{"compound": "MnSnS3", "space_group": "Pnma", "method": "r2SCAN+rVV10", "d(log moment)/d(log volume)": 0.28, "bulk modulus −V(∂P/∂V) [GPa]": 33.9}
{"compound": "PrNiIn", "space_group": "P-62m", "method": "r2SCAN meta-GGA", "n(In 5p) per atom summed over filled states": 2.2, "centre of gravity of the occupied In 5p states with respect to the Fermi energy [eV]": -2.24}
{"compound": "Nb2IrSe6", "space_group": "C2/m", "method": "r2SCAN+rVV10", "average Bader charge of Ir [e]": 0.06, "average Bader charge of Nb [e]": 1.69, "average Bader charge of Se [e]": -0.57}
{"compound": "AgPbCl3", "space_group": "Cm", "method": "r2SCAN shifted to the HSE06 gap with spin–orbit coupling", "refractive index na at 589 nm": 2.13, "refractive index for 589 nm light polarised parallel to the b-axis": 2.22, "refractive index n for 589 nm light polarised normal to (001)": 2.24}